Calculated properties

| Crystal | Symmetry | System | Theory | Remark | Result |
|---|---|---|---|---|---|
| AlPSSe3 | No. 1 | - | DFT (LDA) | - | average high-frequency dielectric constant 6.320; long-wavelength refractive index n∞ averaged over polarisation directions 2.514 |
| AlHI | No. 71 | - | DFT-PBEsol | doubtful | average high-frequency dielectric constant 11.47; long-wavelength refractive index n∞ averaged over polarisation directions 3.386 |
| Ba2BiTaO6 | C2/m | - | DFT-PBEsol | - | average high-frequency dielectric constant 5.680; long-wavelength refractive index n∞ averaged over polarisation directions 2.383 |
| Cs2Mg3SiAs4 | C222 | - | DFT-PBEsol | doubtful | average high-frequency dielectric constant 7.564; long-wavelength refractive index n∞ averaged over polarisation directions 2.750 |
| Fr2AgBiCl6 | Fm-3m | - | DFT-PBEsol | - | average high-frequency dielectric constant 4.552; long-wavelength refractive index n∞ averaged over polarisation directions 2.133; linear birefringence (e-ray index minus o-ray index) 0.000 |
| Mg2Zn2STe2Se | No. 6 | - | DFT-PBEsol | doubtful | average high-frequency dielectric constant 6.547; long-wavelength refractive index n∞ averaged over polarisation directions 2.559 |
| LuGa3SiGe3O14 | No. 12 | - | DFT-PBEsol | - | average high-frequency dielectric constant 4.747; long-wavelength refractive index n∞ averaged over polarisation directions 2.179 |
| PbGe2Te3 | Cm | -1% biaxial strain in the (001) plane | DFT-r2SCAN | doubtful | average high-frequency dielectric constant 22.92; long-wavelength refractive index n∞ averaged over polarisation directions 4.788 |
| KAg2BiCl6 | No. 148 | - | DFT-r2SCAN | - | average high-frequency dielectric constant 3.070; long-wavelength refractive index n∞ averaged over polarisation directions 1.752; linear birefringence (e-ray index minus o-ray index) -0.250 |
| Sr2HfTe4 | No. 55 | - | r2SCAN+D3(BJ) | doubtful | average high-frequency dielectric constant 7.823; long-wavelength refractive index n∞ averaged over polarisation directions 2.797 |
| MgTiIrGa | No. 216 | - | DFT-PBEsol | doubtful | average high-frequency dielectric constant 21.53; long-wavelength refractive index n∞ averaged over polarisation directions 4.640 |
| Rb2Sb2STe2Se | No. 1 | - | DFT-PBEsol | doubtful | average high-frequency dielectric constant 7.687; long-wavelength refractive index n∞ averaged over polarisation directions 2.773 |
| Ga2AlP2As | No. 44 | (010)-plane biaxial strain: +3%, cell clamped out of plane | DFT-PBEsol | doubtful | average high-frequency dielectric constant 11.07; long-wavelength refractive index n∞ averaged over polarisation directions 3.328 |
| Sr2MgP2 | Cmc21 | - | DFT-PBEsol | - | average high-frequency dielectric constant 8.060; long-wavelength refractive index n∞ averaged over polarisation directions 2.839 |
| MgZn2Sc2O6 | No. 160 | lattice parameters set to MgZn2In2O6 values | r2SCAN+D3(BJ) | - | average high-frequency dielectric constant 3.880; long-wavelength refractive index n∞ averaged over polarisation directions 1.970; linear birefringence (e-ray index minus o-ray index) -0.046 |
| Ba4BiP3O10 | No. 1 | - | DFT-r2SCAN | doubtful: this method may have relaxed the cell to another structure than the given one | average high-frequency dielectric constant 3.760 |
| HfSiSe4 | No. 141 | - | DFT-PBEsol | doubtful | average high-frequency dielectric constant 11.64; long-wavelength refractive index n∞ averaged over polarisation directions 3.411 |
| Cs4AuCuAs2 | No. 12 | under 8 GPa | AK13 | - | average high-frequency dielectric constant 6.777; long-wavelength refractive index n∞ averaged over polarisation directions 2.603 |
| YSc2InN4 | Pmm2 | - | DFT-PBEsol | doubtful | average high-frequency dielectric constant 10.80; long-wavelength refractive index n∞ averaged over polarisation directions 3.286 |
| Cu2TeF6 | No. 162 | - | DFT-PBEsol | doubtful | average high-frequency dielectric constant 8.968; long-wavelength refractive index n∞ averaged over polarisation directions 2.995 |
| Cs2Au2TiS4 | No. 21 | - | DFT-r2SCAN | - | average high-frequency dielectric constant 5.476; long-wavelength refractive index n∞ averaged over polarisation directions 2.340 |
| MgCdSeTe | No. 24 | - | DFT-PBEsol | doubtful | average high-frequency dielectric constant 6.516; long-wavelength refractive index n∞ averaged over polarisation directions 2.553 |
| CaHOF | Pmn21 | - | r2SCAN+D3(BJ) | - | average high-frequency dielectric constant 2.345; long-wavelength refractive index n∞ averaged over polarisation directions 1.531 |
| SrAuF5 | P-1 | - | DFT-PBEsol | - | average high-frequency dielectric constant 2.405; long-wavelength refractive index n∞ averaged over polarisation directions 1.551 |
| Hg2Be4S3Se3 | No. 156 | - | SOGGA | doubtful | average high-frequency dielectric constant 7.353; long-wavelength refractive index n∞ averaged over polarisation directions 2.712 |
| K4IClBr2 | No. 82 | - | HLE16 | - | average high-frequency dielectric constant 1.800; long-wavelength refractive index n∞ averaged over polarisation directions 1.342; linear birefringence (e-ray index minus o-ray index) -0.003 |
| NaLa2TaO6 | No. 146 | - | r2SCAN+D3(BJ)-ATM | - | average high-frequency dielectric constant 4.157; long-wavelength refractive index n∞ averaged over polarisation directions 2.039; linear birefringence (e-ray index minus o-ray index) -0.063 |
| InSbF6 | No. 12 | [100]–[010] shear strain: +1.5% | r2SCAN+D3(BJ)-ATM | - | average high-frequency dielectric constant 2.594; long-wavelength refractive index n∞ averaged over polarisation directions 1.611 |
| HgPb3Se3Te | R3m | - | DFT-PBEsol | doubtful | average high-frequency dielectric constant 16.09; long-wavelength refractive index n∞ averaged over polarisation directions 4.011 |
| Sr2ScO3Cl | P4/nmm | +3% uniaxial strain along [110], other dimensions held | DFT-PBEsol | - | average high-frequency dielectric constant 3.877; long-wavelength refractive index n∞ averaged over polarisation directions 1.969 |
| BaCaTi2O6 | No. 146 | - | AM05 | - | average high-frequency dielectric constant 4.866; long-wavelength refractive index n∞ averaged over polarisation directions 2.206; linear birefringence (e-ray index minus o-ray index) -0.234 |
| Ca4Cl3FAt4 | I-42m | - | r2SCAN+D3(BJ)-ATM | - | average high-frequency dielectric constant 4.152; long-wavelength refractive index n∞ averaged over polarisation directions 2.038; linear birefringence (e-ray index minus o-ray index) -0.080 |